Simulation summary

clean AlN(10-10) surface, reaction GeH4(g) → GeH3* + H* (dissociative adsorption; GeH3 goes to the Al atom and H to the N atom) at two top atoms that face each other across a trough (bare Al and bare N), 1.23 nm² cell by r2SCAN+rVV10 => Bader charge of the reacting Al atom at the transition state 2.42 e, Bader charge of the reacting N atom at the transition state -2.30 e, Bader charge of the reacting Ge atom at the transition state 0.97 e, Bader charge of the reacting H atom at the transition state 0.02 e